Computed values

According to r2SCAN meta-GGA, a (010) slab of monoclinic GePtSb (P2_1/c, monoclinic) (6.4 Å thick) has an ionization potential of 4.53 eV.
According to HISS, a neutral Mg-on-Al antisite (Mg_Al) (site 1 of 3) in rhombohedral Al9Mg5 (R-3m, rhombohedral) (supercell size: 56 atoms) has a density of states within about 0.4 eV of the Fermi level of 0.350 states/eV per atom.
According to HSE06 hybrid DFT, a Hf atom occupying a Zr lattice site (Hf_Zr) in hexagonal SiSn2Ti3Zr3 (P-62m, hexagonal) (1 of 9 replaced) has a substitution energy of 0.29 eV.
At the r²SCAN+SOC level, a (10-10) slab of trigonal AlCu6Y2 (P-3m1, trigonal) (13.9 Å thick) shows a theoretical band gap of 0.00 eV.
At the DFT-LDA level, a Sn atom occupying a Ti lattice site (Sn_Ti) in monoclinic ordered Zr0.5Ti0.5Te2 (P2/m, monoclinic) (1 of 4 replaced) (remark: doubtful: it includes the strain energy of another functional's geometry) shows a substitution energy of 2.31 eV.
According to TASK, a neutral Cu-on-Al antisite (Cu_Al) in tetragonal Al2CuTa (P4/mmm, tetragonal) (supercell size: 32 atoms) has a density of states within about 0.4 eV of the Fermi level of 0.277 states/eV per atom.
At the HSE06 hybrid DFT level, a neutral O monovacancy (V_O) (next to 5 Li and 1 Np) in tetragonal Li4NpO5 (I4/m, tetragonal) (supercell size: 30 atoms) shows a theoretical gap between filled and empty levels of 0.330 eV, a net spin moment of the cell of 5 μB and a largest spin moment on one atom of 1.659 μB.
According to HISS, Mg substituting for Ti in TiWRu3Co3 (P-4m2) (1 in 4) has a density of states within about 0.4 eV of the Fermi level of 0.600 states/eV per atom.